Within r2SCAN+rVV10, methoxo(methyl)bis(methylcyclopentadienyl)hafnium adsorbed on a full inhibitor layer of acetic acid (bound by AcOH + OH* → C2H3O2* + H2O; 6.7 per nm²), less one molecule per cell, on OH-terminated amorphous HfO2 (6.7 OH nm⁻²) (A = 1.19 nm² per cell) (remark: one patch of a glass that a learned potential made) is found to have a shortest distance from the molecule's O to an inhibitor's H of 2.37 Å, a Hf height of the precursor above the pristine layer's top heavy atom of 2.1 Å and a Bader charge of the adsorbate of 0.01 e. gaseous OsO3⁻ (anion of: osmium trioxide) was studied in ωB97M-V//ωB97X-D3(BJ), where its ground-state 2S + 1 value equals 2. Within DD-r2SCAN, a Ti substitutional in elemental silicon (energetically preferred configuration in each charge state) is found to have a one third of the trace of the isotropic elastic dipole tensor, Tr(P)/3, in the 0 charge state (positive if the defect expands the lattice) of 5.8 eV. Ta(NtBu)(NEt2)3 adsorbed on Ru(0001), with a quarter layer of O in hcp hollows (2×2) (molecularly adsorbed at 0.57 per nm²) was studied in r2SCAN+rVV10, where its deformation energy of the surface equals 0.18 eV, its deformation energy of the adsorbate equals 1.44 eV, its interaction energy between the deformed adsorbate and the deformed surface equals -4.10 eV and its nonlocal correlation contribution to the adsorption energy (dispersion) equals -1.63 eV. Within optB88-vdW//rev-vdW-DF2, the reaction CoCp2* → Co(Cp)* + (Cp)* on Co(0001) (remark: the same calculation in rev-vdW-DF2 missed its lab check; it probably has a faster way to split; the saddle is mainly another motion than the bond's breaking) is found to have an activation energy (Ea) relative to the adsorbed reactant state of 1.12 eV and a transition-state energy referenced to the vapor-phase reactant of -0.31 eV. The reaction La(OCH3)* + CH3OH(g) → La(OCH3)2* + H* (on O) at a top La atom (originally bonded to 6 O) on La2O3(0001) (hexagonal, bare surface) (surface area of 1.20 nm² per cell) was studied in rev-vdW-DF2//r2SCAN+rVV10 (remark: not checked against measurements), where its energy of reaction for ligand uptake equals -1.20 eV. surface decomposition of TaBr5* to TaBr4* + Br* on the Si termination of TaSi2(10-12) was studied in harmonic transition-state theory on optB88-vdW//rev-vdW-DF2 (remark: the same calculation in rev-vdW-DF2 missed its lab check on barriers), where its log10(kf/s⁻¹) at 200 °C equals 11.1, its log10(kf/s⁻¹) at 300 °C equals 11.4, its log10(kf/s⁻¹) at 400 °C equals 11.5, its log10 of the reverse rate constant in s⁻¹ at 300 °C, per site at unit coverages equals 3.8 and its log10 of the reactive sticking probability at 300 °C equals 0.0. in-plane diffusion of O in the Σ = 7 (321)[-111] symmetric tilt grain boundary of Rh (fcc) was studied in PBEsol (remark: the same calculation in r2SCAN missed its lab check), where its Arrhenius activation energy for diffusion along [-111], including any point-defect formation term equals 0.64 eV, its Arrhenius activation energy for diffusion along [1-45], including any point-defect formation term equals 1.00 eV, its activation energy in the easiest direction minus the bulk value equals -0.84 eV and its activation energy in the easiest direction minus the bulk value, plus the segregation energy equals -2.06 eV. Within ωB97X-D3(BJ), the gas-phase ligand-exchange reaction HfI4 + BH3 → HfHI3 + BH2I is found to have a R_Hf–I (reacting bond in reactant 1) of 2.64 Å, a MBO(Hf–I) for the reacting bond in the first reactant of 1.26, a Hirshfeld atomic charge on hafnium in reactant 1 of 0.39 e, a B–H bond length (reacting bond, second reactant) of 1.20 Å, a Mayer bond order of the reacting B-H bond in the second reactant of 0.98 and a Hirshfeld (stockholder) charge of boron in the second reactant of 0.18 e. Cl substituting for Si at the (211) twin boundary in C11b MoSi2 (on a Si site at a distance of 3.4 Å from the grain boundary plane, 1 solute atom per 0.85 nm² of boundary) was studied in r2SCAN (remark: not checked against measurements), where its solute binding energy relative to a substitutional site in bulk MoSi2, negative if bound equals 0.12 eV. Within r2SCAN+rVV10, single Mg atom on freestanding 1H-WSe2 monolayer with one Se vacancy in the top Se layer (remark: this method missed its lab check; the top is a crossing of two electronic states) is found to have a relative energy of the permeation transition state (reference: isolated atom) of 2.97 eV, an energy relative to bulk Mg at the transition state for passing through of 4.78 eV and a saddle-point energy for permeation through the sheet, relative to an adatom on the pristine sheet of 3.24 eV. an O vacancy with added 2 F near the interface of amorphous HfO2 on amorphous SiO2 (1.2 Å into the amorphous HfO2 from interface 1) was studied in HSE06 (remark: one site in one model; includes a wider rearrangement of the stack; not checked against measurements), where its E_bind (>0 if bound) with respect to 2 separate F_i at 4.7 Å inside a-HfO2, EF at the a-HfO2 conduction-band minimum equals -0.94 eV. Within PBEsol, wurtzite AlN co-doped with Li (16.7% of cation sites) and Ta (16.7% of cation sites) (zero external stress, random alloy modelled by one Al32Li8Ta8N48 SQS) is found to have a static relative permittivity εr normal to c at constant strain of 11.03 and a static dielectric tensor component ε33 at fixed strain of 24.57. An O atom (neighbours Ga at 1.81 Å (which has 3 O), Ga at 2.01 Å (5 O), Ga at 2.11 Å (5 O); 3.0 Å from the defect) at an O vacancy holding one H (charge 0; as H on metal; the missing O was bonded to 3 Ga; nearest metals Ga at 1.3 Å, Ga at 1.7 Å, Ga at 2.8 Å, Ga at 3.3 Å and Ga at 3.5 Å) in amorphous GaZnO_x (Ga/Zn = 5/1) was studied in LAK on r2SCAN geometries (remark: not checked against measurements; a learned potential made the glass; this form is never the stable one in HSE06), where its ¹⁷O isotropic hfcc equals -36.0 MHz, its principal ¹⁷O HFCC (smallest in magnitude) equals -25.2 MHz, its principal ¹⁷O hyperfine coupling constant of intermediate magnitude equals -25.8 MHz and its ¹⁷O hyperfine principal value (largest in magnitude) equals -57.0 MHz. Within optB88-vdW//rev-vdW-DF2, the reaction ZnCl* → Zn* + Cl* on W(110) (remark: this method puts whole depositions too far uphill) is found to have a ΔE_rxn (species adsorbed separately) of -0.46 eV. the gas-phase reaction Si(NEt2)4 + HF → SiF(NEt2)3 + HNEt2 was studied in r2SCAN-D4//PBE0-D3(BJ) (remark: not checked against measurements), where its reaction enthalpy at 298 K equals -111.5 kJ/mol. Within RPBE on rescaled rev-vdW-DF2 geometries, Al in place of one Si atom 3.1 Å below the Si-terminated PtSi(011) surface (axes b < a < c) (remark: the same calculation in rev-vdW-DF2 missed its lab check on pure metals) is found to have a substitutional energy of Al at the Si site (μ_Al and μ_Si from the pure solids) of -0.87 eV and a segregation energy ΔE_seg referenced to a like site 5.1 Å beneath the surface (negative values favour this site) of -0.07 eV. N on O's site in amorphous Ga2O3 (at an O site originally bonded to Ga at 1.79 Å, Ga at 1.86 Å, Ga at 1.98 Å) was studied in HSE06 (relaxed in HSE06) (remark: a learned potential made the glass; not checked against measurements, and a related check on crystals missed; the RPA puts such levels lower in energy; one site in one model), where its transition level ε(+/−) measured down from the CBM equals 1.83 eV. A C atom (bonded to 3 H and Al; C-Al 1.94 Å) of intact adsorbed AlMe2(OiPr) on dried amorphous SiO2, with strained, exposed Si and 1.4 free OH per nm² (coverage 0.69 per nm²) was studied in HSE06 ΔSCF on r2SCAN+rVV10 geometries (remark: not checked against measurements; one small patch, and a learned potential made the glass; the surface is metastable, as it has a lower form; at best metastable, as a reacted form is lower), where its ΔBE(C 1s) vs. C bonded to 3 H and Al in AlMe2(OiPr)(g) equals -0.75 eV. O-deficient, N-doped monoclinic HfO2 (P21/c), 3.12% of anion sites holding N and 1.56% of O sites empty for charge neutrality (coherent with the polar phase's (111) plane at 0% biaxial strain, in its own energetically preferred orientation, Hf32O61N2 simulation cell) was studied in r2SCAN+rVV10 (remark: the monoclinic phase is strongly distorted), where its average AIM (Bader) charge of Hf equals 2.72 e, its average AIM (Bader) charge of N equals -1.76 e and its average AIM (Bader) charge of O equals -1.37 e. Within r2SCAN + SOC, Sc3Rh5B2 (P4/mbm) (r2SCAN-relaxed structure) is found to have a ρ₀λ product along a (constant mean free path approximation) of 29.8 ×10⁻¹⁶ Ω m², a ρλ along the c axis at constant λ of 10.2 ×10⁻¹⁶ Ω m² and a resistivity-mean free path product ρλ in the constant-λ approximation (from the orientationally averaged conductivity) of 18.1 ×10⁻¹⁶ Ω m². Within RPBE//r2SCAN+rVV10, the removal of one surface atom as GaCl3(g) on InGaZnO4 (amorphous, initially bare) after HCl adsorption to a surface coverage of 7.7 per square nanometer (surface area of 1.16 nm² per cell) (remark: not checked against measurements; a rebuilt layer, which a real surface needn't reach; an upper bound; one patch of a glass that a learned potential made) is found to have an E_removal (easiest site found, any ligands from the surface) of 2.01 eV. a zero-bias junction of FE Hf0.5Zr0.5O2(001) (Pca2_1) with Ti-terminated TiN(111) on both sides (8 cation planes thick, ordered alloy, rock-salt TiN strained to fit the film, abrupt single-domain model, polarization counted from cubic fluorite, polarized from bottom to top, with one O vacancy between cation planes 3 and 4 from the bottom, on a site that is threefold in the bulk, one per 79 Å², neutral cell) was studied in RPBE on r2SCAN+rVV10 geometries (remark: not checked against measurements; the film became distorted at an interface), where its vacancy formation energy E_f (O2 reference at 0 K, no correction) equals 5.73 eV. an isolated pair of neutral P and Ga atoms (lowest electronic state found, spin-unrestricted) was studied in scalar-relativistic Hartree-Fock (remark: unlike r2SCAN's), where its Nα − Nβ at R = 0.45 Å equals 2.